Calculated properties

an N vacancy near the interface of SiO2 on the polar faces of Al0.25Ga0.75N, 1.3 Å into the Al0.25Ga0.75N from interface 1, the metal face, (0001), of Al0.25Ga0.75N against SiO2 by DFT-HSE06 (remark: one site in one model; shallow levels aren't counted; the defect moves or rebonds away from this site) → stable charge with the Fermi level at the VBM of Al0.25Ga0.75N 3 e